Simulation summary

Calculations on a surface Ga atom (bonded to 3 N, and to O of the adsorbate; level with the adsorbate-free surface's top heavy atom) beside intact adsorbed W(CO)6 on bare GaN(10-10) (coverage 1.01 per nm²) with PBEsol ΔSCF on r2SCAN+rVV10 geometries (remark: its lab check passed, but had no case like this; at best metastable, as a reacted form is lower) yield a Ga 2p3/2 core-level shift with respect to the substrate line of 0.40 eV. With rev-vdW-DF2, we obtain for CH2CHCH* on Al/Rh-terminated RhAl(110) precovered with 4.0 Al(CH3)/nm² (supercell area of 1.01 nm²) a d(C_ads–Al_surf), shortest of 2.00 Å, a d(C_ads–Rh_surf), shortest of 2.19 Å, a r(C–H) within the adsorbate of 1.10 Å and a longest C-C bond length in the adsorbate of 1.47 Å. With LAK on r2SCAN geometries, we obtain for an O atom (bonded to 1 In and 3 Zn; 2.86 Å from the defect) at interstitial H (charge +1; as a hydroxyl; nearest metals Zn at 2.3 Å, Zn at 2.4 Å, In at 2.5 Å, In at 2.7 Å and Zn at 2.9 Å) in amorphous In-Zn oxide (In:Zn = 1:5) (remark: such values missed their lab check; a learned potential made the glass) a ¹⁷O quadrupole coupling C_Q (eQV_zz/h) of 1.81 MHz. Calculations on wurtzite AlN with O on 6.25% of the anion sites and compensating vacancies on 2.08% of the cation sites ((0001) film at +1% biaxial strain, Al47N45O3 cell, uniform polarization reversal through the layered hexagonal structure) with LDA (remark: the same calculation in r2SCAN+rVV10 missed its lab check; real films switch at far lower fields) yield a homogeneous-switching coercive field from the path's steepest slope, forward of 31.5 MV/cm and a homogeneous-switching coercive field from the path's steepest slope, backward of 31.5 MV/cm. With r2SCAN+rVV10, we obtain for single Nb adatom on a free-standing pristine 1T-HfSe2 monolayer (at its adsorption site) a Bader charge of Nb of 0.88 e, a Hirshfeld magnetic moment of Nb of 0.56 μ_B, a total spin magnetic moment of 1 μ_B, a minimum Nb–Se distance of 2.46 Å and a minimum Nb–Hf distance of 3.00 Å. With HSE06-D3(BJ)//r2SCAN+rVV10, we obtain for the reaction N-H* + HfI4 → N-HfI3* + HI (first ligand exchange) on NH2/NH-terminated β-Si3N4(0001) (6.0 NH2 nm⁻², 6.0 NH nm⁻²) (1.50 nm² supercell) (remark: not checked against measurements) a binding energy before reaction (negative if bound) of -1.68 eV. With DD-r2SCAN, we obtain for Se on the O site in bixbyite In2O3 (overall spin moment 1 μB when the defect charge is +1, 0 μB when it is 0) (remark: one charge is never the lowest (negative U); the host also self-traps holes; such values missed their lab check) a vertical optical emission energy, defect to valence band, charge 0 before capture of 0.84 eV and a vertical optical ionization energy, hole to the valence band, initial charge state +1 of 3.16 eV. Calculations on an O vacancy in amorphous In-Ga-Sn-Zn oxide (In:Ga:Sn:Zn = 2:1:1:2) with DD-PBE0 (remark: a learned potential made the glass; not checked against measurements; some of its traps are shallow in r2SCAN, and may ionise in a larger cell) yield a σ of ε(+2/0) over sites of 0.36 eV, a site-to-site standard deviation of the +2/0 thermodynamic transition level, allowing any energy-lowering hop in each charge state of 0.30 eV and a site-to-site standard deviation of the ε(+2/0) charge-transition level, both charge states at the same site of 0.40 eV. With HSE, we obtain for Bi on the Sn site in cassiterite (O2Sn) (charge 0, spin 1/2, about D2h symmetry, nucleus: O with 2 Sn at 2.04 Å and 1 Bi at 2.16 Å, 2.16 Å from the atom with the most spin, mean of 2 alike) an isotropic hyperfine parameter a for ¹⁷O of -84.8 MHz, an axial component of the ¹⁷O hyperfine tensor, (A∥ − A_iso)/2 of -14.9 MHz, a ¹⁷O quadrupolar coupling constant CQ of 6.59 MHz, an EFG asymmetry parameter η of 0.10, a N↑ − N↓ in the atom's Voronoi cell of 0.091 electrons and a s-projected spin magnetization within the atom's PAW sphere of 0.010 electrons. With DD-r2SCAN, we obtain for Se on a lattice site paired with Ge on a lattice site in diamond cubic Si (overall spin moment 0 μB when the defect charge is +2, 1 μB when it is +1) (remark: such values missed their lab check) a lattice relaxation energy in charge state +2, starting from the relaxed structure of charge state +1 of 0.03 eV, a Huang–Rhys factor in charge state +2, starting from the geometry of charge state +1 of 0.93, an effective phonon frequency ħΩ for charge state +2 in the +2/+1 configuration coordinate diagram of 32 meV, a lattice relaxation energy in charge state +1, starting from the relaxed structure of charge state +2 of 0.03 eV, a Huang–Rhys factor in charge state +1, starting from the geometry of charge state +2 of 0.93 and an effective phonon frequency ħΩ for charge state +1 in the +2/+1 configuration coordinate diagram of 32 meV. With HSE06 on r2SCAN+rVV10 geometries, we obtain for antipolar orthorhombic (Pbca) ZrO2 with Eu on 12.5% of the cation sites and compensating vacancies on 3.12% of the O sites (stress-free, one quasi-random Zr28Eu4O62 cell) (remark: not checked against measurements; 4f levels left out) a theoretical bandgap energy (counting any defect levels) of 5.23 eV. With r²SCAN, we obtain for an O atom (bonded to 1 In, 1 Ga and 1 Zn; 3.53 Å from the defect) at interstitial H (charge +1; as a hydroxyl; nearest metals Ga at 2.4 Å, In at 2.6 Å, Ga at 2.6 Å, In at 2.9 Å and In at 2.9 Å) in amorphous In-Ga-Zn oxide (In:Ga:Zn = 3:1:1) (remark: such values missed their lab check; a learned potential made the glass) a ¹⁷O quadrupole coupling C_Q (eQV_zz/h) of 3.98 MHz and an EFG asymmetry parameter η of 0.49. Calculations on CH4 adsorbed on bare anatase TiO2(001) (coverage 0.78 per nm², intact) with r2SCAN+rVV10 (remark: the real surface's reconstruction is left out; the surface is metastable, as it has a lower form) yield a ΔE_ads (negative means binding) of -0.21 eV. With r2SCAN+rVV10, we obtain for the reaction La* + Cl* + HBr(g) → LaBr* + HCl(g) at a top La atom (originally bonded to 8 Cl) on LaCl3(10-10) (1.96 nm² cell) (remark: not checked against measurements) a reaction energy of ligand uptake of -0.09 eV. Calculations on an O atom (bonded to 2 Ga and 1 Zn; 3.17 Å from the defect) at an O vacancy (charge 0; the missing O was bonded to 2 Ga and 1 Zn; nearest metals Ga at 1.4 Å, Zn at 1.7 Å, Ga at 1.8 Å, Zn at 3.3 Å and Ga at 3.5 Å) in amorphous GaZnO_x (Ga/Zn = 2/1) with r²SCAN (remark: such values missed their lab check; a learned potential made the glass) yield a ¹⁷O quadrupole coupling C_Q (eQV_zz/h) of 4.64 MHz and an EFG asymmetry parameter η of 0.49. With r²SCAN, we obtain for C on O's site in HfZrO4 [Pc] (on the O site with 1 Hf + 2 Zr neighbours at a mean 2.11 Å, net spin 0 μB at charge 0 and 1 μB at charge -1, in a metastable form at charge -1) (remark: one charge is never the lowest (negative U); a lower electronic state was found; the host also self-traps holes; such energies were too low in their lab check) a vertical optical emission energy, defect to valence band, charge -1 before capture of 0.93 eV.